First-principles data

| crystal | space group | case | functional | remark | result |
|---|---|---|---|---|---|
| Nb₅SnGe₂ | #69 | neutral niobium-on-tin antisite defect, supercell of 32 atoms | r2SCAN+D3(BJ)-ATM | - | density of states within about 0.4 eV of the Fermi energy 0.473 states/eV per atom |
| Co₂Zr₂TiGe₄ | #8 | - | HSE06 | - | density of states within about 0.4 eV of the Fermi energy 0.423 states/eV per atom |
| Pb5SnS6 | C2/m | neutral Pb vacancy (site 3 of 3), 36-atom cell | N12 | - | calculated max. energy gap near EF 0.417 eV; calculated HOMO-LUMO gap 0.000 eV |
| Co₃Ag₂Al (1 0 0) | #12 | slab thickness = 8.1 Å | r2SCAN | doubtful: it includes the strain energy of another functional's geometry | surface energy σ 1.60 J m⁻² |
| Ga₇P₃AsSb₃ | #1 | neutral phosphorus vacancy (site 1 of 3), relative to the pure elements, supercell of 42 atoms | PBEsol | doubtful: it relaxed to a cell whose proportions differ from the given one's by over 8% | defect formation enthalpy ΔHf 2.94 eV |
| Sr₂Pd₄GeAs₃ | #115 | neutral palladium vacancy (site 3 of 3), supercell of 30 atoms | r2SCAN | - | density of states within about 0.4 eV of the Fermi energy 0.487 states/eV per atom |
| CdCu₁₁As₄S₁₂Se₄ | #8 | - | PBEsol | - | density of states within about 0.4 eV of the Fermi energy 0.319 states/eV per atom |
| Ti2VO6 | P42/mnm | neutral V vacancy, 36-atom cell | HSE06 | doubtful | total spin magnetic moment of the cell 1 Bohr magnetons |
| SrCa₂Zn₉ | #166 | - | WC | - | density of states within about 0.4 eV of the Fermi energy 0.411 states/eV per atom |
| WAl₅ | #182 | chromium substituting for tungsten, site fraction 1/6 | r2SCAN | - | substitution energy E_sub 0.73 eV |
| CaAg₆Al₆ | #12 | cadmium substituting for silver (site 3 of 3), site fraction 1/12 | PBEsol | - | substitution energy E_sub 0.55 eV |
| Rb₂NbO₃F (1 0 0) | #107 | slab thickness = 8.0 Å | LDA | doubtful: it includes the strain energy of another functional's geometry | surface energy σ 0.76 J m⁻² |
| Pt2Cu2Al | R-3m | Fe substituting for Pt, 1 in 14 | PBEsol | - | substitution energy E_sub 0.03 eV |
| CaTlI₃ | #11 | sheet, 1L | vdW-DF-cx | doubtful | effective mass of electrons 1.05 m_0 |
| Y₂MnPt₃Si₄ | #115 | neutral platinum vacancy (4-fold site), relative to the pure elements, supercell of 30 atoms | r2SCAN+rVV10 | - | defect formation enthalpy ΔHf 1.67 eV |
| Y₃Au₂Ge₄ | #12 | - | LDA | doubtful: it includes the strain energy of another functional's geometry | ΔEf -0.80 eV atom⁻¹ |
| BaPd₂Sb₂ (1 0 0) | #129 | slab thickness = 9.4 Å | HSE06 | - | workfunction 3.83 eV |
| BaRhSbO₆ | #149 | sulfur substituting for oxygen, 16.7% S-doped | PBEsol | - | total spin magnetic moment of the cell 2 Bohr magnetons; largest on-site spin moment 0.804 Bohr magnetons |
| Be₂SnSiP₄ | #82 | indium substituting for silicon, site fraction 1/5 | r2SCAN | - | substitution energy E_sub 1.10 eV |
| Lu₃NiAl₃Ge₂ | #189 | - | v2-sregTM | - | density of states within about 0.4 eV of the Fermi energy 0.421 states/eV per atom |
| Ti3NSe | Cmcm | Br substituting for Se, 1 in 6 | r2SCAN | - | substitution energy E_sub 2.15 eV |
| WMoAl10 | P312 | Cd substituting for Al (site 1 of 5), 1 in 30 | HSE06 | doubtful: it includes the strain energy of another functional's geometry | substitution energy E_sub 1.45 eV |
| BaZn2AlGe | I4mm | (100) surface, 11.1 Å film | r2SCAN | - | average nearest-neighbor distance 2.754 angstrom; film thickness measured between the outermost atomic centers 9.245 angstrom; minimum nearest-neighbour distance 2.530 angstrom |
| LaRhGa | #194 | - | PET-OMAD-S (machine-learned potential) | doubtful: it relaxed to a cell whose proportions differ from the given one's by over 8% | second-order elastic constant C11 101.8 GPa; second-order elastic constant C12 144.9 GPa; second-order elastic constant C13 67.53 GPa; second-order elastic constant C33 63.27 GPa; second-order elastic constant C44 11.73 GPa |